When trigonal La₆Cu₂SiGeSe₁₄ (#143) (under uniaxial strain of -1.2% in the [11̄00] direction) is calculated with r²SCAN0, the computed Eg^dir is 3.462 eV.
When monoclinic calcium metaniobate (#12) ((001) plane strained biaxially by +1%, remaining dimensions unchanged) is calculated with BEEF-vdW, the computed Eg^dir is 3.751 eV.
When ZrMo2O8 (Pmn21) (+2% uniaxial strain along [010], other dimensions held) is calculated with hybrid DFT (HSE06), the computed Eg^dir is 4.846 eV.
We ran B1WC on NaBr3 (P-1) and found that its computed Eg^dir is 2.733 eV.